First-principles data

α-cristobalite SiO2(101) terminated by 4.9 non-geminal single silanol groups per nm², reaction O-Hf(C5H5)(NMe2)2* + H2S → O-Hf(C5H5)(NMe2)(SH)* + HNMe2 (co-reactant's ligand exchange; following O-H* + HfCp(NMe2)3 → O-Hf(C5H5)(NMe2)2* + HNMe2; the grafted Hf is bonded to one O of the surface), slab model with a 1.63 nm² lateral cell / rev-vdW-DF2//r2SCAN+rVV10 (remark: not checked against measurements) / E_ads before reaction (negative = bound) -0.42 eV / E_rxn (separated products vs. separated reactants) -0.20 eV / ΔE_rxn from the separated reactants to the separated products, at the most favourable site found -0.37 eV / reaction energy ΔE, separated reactants → adsorbed products (before desorption) -0.52 eV / desorption energy of the volatile product 0.32 eV
Si(100)-(2×1), with one F on each dimer atom, etch step (*Si)2(*SiF)SiF + HF(g) → (*Si)(*SiF)SiF2 + *SiH (HF breaking the Si-Si back bond; biaxially strained by +2%), 1.23 nm² cell / r2SCAN+rVV10 (remark: not checked against measurements) / adsorption energy E_ads before reaction (negative = exothermic) -0.43 eV / reaction energy from separated reactants to product -0.91 eV